DFT results

[PBEsol on HSE06 geometries] rutile SnO2 [P42/mnm], Al on Sn's site next to Ga on Sn's site, charge -1, spin 1/2, about Cs symmetry, nucleus: Sn with 6 O at 2.05 to 2.09 Å, 4.79 Å from the atom with the most spin, mean of 2 alike (remark: the isotropic part lacks core polarization): ¹¹⁹Sn isotropic hyperfine parameter = 21.8 MHz, axial component b of the tin-119 hyperfine tensor (A∥ = A_iso + 2b) = -0.37 MHz